DFT results

When a shorted capacitor of tetragonal (P4mm) PbTiO3 (001) between V(001) electrodes (17 cation planes thick, ending in PbO, bcc V strained to fit the film, abrupt single-domain model) is calculated with spin-polarized r2SCAN+rVV10 on geometries relaxed without spin (remark: the same calculation in HSE06 missed its lab check; the electrode is strained by up to 7.9%; carriers spilled into the film in r2SCAN+rVV10, so barriers and fields reflect a pinned band edge, not the interface), the φ_Bn at the interface where P points from the electrode into the film is -0.01 eV, the φ_Bn at the interface where P points from the film into the electrode is 0.09 eV, the p-type Schottky barrier with polarisation pointing away from the interface is 2.07 eV and the φ_Bp at the interface where P points from the film into the electrode is 1.97 eV.
We ran RPBE on r2SCAN+rVV10 geometries on a polar o-phase (Pca21) Hf0.5Zr0.5O2 (001) layer between two grounded W (001) contacts (sharp-interface monodomain model, 8 cation planes, ordered alloy supercell, W (bcc, Im-3m) strained to the film's in-plane cell, cubic fluorite reference for P) (remark: the same calculation in HSE06 missed its lab check; the electrode is strained by up to 5.2%) and found that its φ_Bn at the interface where P points from the electrode into the film is 1.24 eV, its φ_Bn at the interface where P points from the film into the electrode is 1.44 eV, its p-type Schottky barrier with polarisation pointing away from the interface is 2.91 eV and its φ_Bp at the interface where P points from the film into the electrode is 2.71 eV.
When a shorted capacitor of monoclinic (P21/c) Hf0.5Zr0.5O2 (001) between Ru(0001) electrodes (8 cation planes thick, ordered alloy, clamped to the polar phase's lattice, twofold axis a along the polar phase's long axis, hcp Ru strained to fit the film, abrupt single-domain model) is calculated with PBEsol with a finer k-mesh on r2SCAN+rVV10 geometries (remark: the same calculation in HSE06 missed its lab check; the electrode is strained by up to 5.9%), the conduction band offset from the electrode Fermi level, mean of both interfaces is 1.04 eV and the mean Schottky barrier for holes at the two interfaces is 2.74 eV.
We ran r2SCAN+rVV10 on an MFM capacitor at V = 0 (film: Pca21 Hf0.5Zr0.5O2 (001), both electrodes: Mo (110)) (8 cation planes thick, ordered alloy, bcc Mo strained to fit the film, abrupt single-domain model, polarization counted from cubic fluorite, with 1 O removed for each outermost cation at its top interface, polarized toward the top interface) (remark: the same calculation in HSE06 missed its lab check) and found that its φ_Bn at the interface where P points from the electrode into the film is 1.44 eV, its φ_Bn at the interface where P points from the film into the electrode is 0.43 eV, its p-type Schottky barrier with polarisation pointing away from the interface is 3.13 eV and its φ_Bp at the interface where P points from the film into the electrode is 4.15 eV.